Computed values

When Ba₃NiO₄ (R-3c) is calculated with PBEsol, the calculated max. energy gap near E_F is 0.992 eV and the calculated gap between the highest occupied and lowest unoccupied levels is 0.595 eV.
When a (0001) thin film of Cr₃N₂ (ca. 7 Å thick, outermost nitrogen exchanged for carbon) is calculated with BLYP, the calculated band gap E_g is 0.00 eV.
When Pt2Cu (I4/mmm) is calculated with LDA+SOC, the V/N is 13.5 Å3/atom.
When the (001) surface of Fe5Co6Al (Immm) (11.9 Å film) is calculated with PBEsol, the vacuum work function is 5.06 eV.
We ran HSE06 on a (010) thin film of Ir₂MnTe₆ (thickness ≈ 8 Å, indices referred to the ordered cell, Nb substituted for the outermost Ir) and found that its density of states within about 0.2 eV of the Fermi energy is 0.324 states/eV per atom, its spin polarisation near the Fermi level is 22.67 % and its maximum local spin moment is 4.440 μB.
We ran rSCAN on Sr substituting for Hf in Hf₂S (P6₃/mmc) (1 of 16 replaced) (remark: doubtful: it includes the strain energy of another functional's geometry) and found that its substitution energy E_sub is 2.05 eV.
We ran PBEsol on ZnTa₂O₆ (C2) and found that its average nearest-neighbor distance around Ta (CN = 2) is 1.851 Å.
When a neutral As vacancy (site 3 of 3) in Al4PAs3 (Pmn21) (32-atom cell, from the pure elements) is calculated with PET-OMat-S (machine-learned potential), the formation energy is 3.64 eV.
We ran r²SCAN+D4+SOC on the (0 0 1) facet of Sb₅Se₈ (F-43m) (17.5 Å thin film) (remark: doubtful: it includes the strain energy of another functional's geometry) and found that its surface formation energy is 0.18 J m-2.
We ran r²SCAN on Co substituting for Si (next to 4 Hf and 4 Si) in HfSi₂ (C2/c) (1 of 20 replaced) and found that its density of states within about 0.4 eV of the Fermi energy is 0.313 states/eV per atom.
When a neutral Zn vacancy (12-fold site) in NiAg2Zn5 (I4/mmm) (32-atom cell) is calculated with PBEsol, the density of states within about 0.4 eV of the Fermi energy is 0.274 states/eV per atom.
We ran LDA on TiPd₂ (I4/mmm) and found that its density of states within about 0.2 eV of the Fermi energy is 0.698 states/eV per atom and its average Fermi velocity is 3.257 10⁵ m/s.